Cs2LiCrH6 (P-3m1)
functional: DFT (r2SCAN)
electron DOS effective mass: 2.6 m_e
300 K effective density of conduction-band states NC: 1e+20 per cm³
ΔE to next CB (same spin): 0.14 eV
valence-band density-of-states effective mass: 34 m_e
effective density of states for holes at T = 300 K: 5e+21 per cm³
spacing between the uppermost valence band and the next one of like spin: 0.00 eV

KNpH2Br8 (P-1)
functional: r2SCAN+rVV10
Bader partial charge averaged over K sites: 0.87 e
Bader partial charge averaged over Np sites: 2.14 e
Bader partial charge averaged over H sites: 0.20 e
Bader partial charge averaged over Br sites: -0.43 e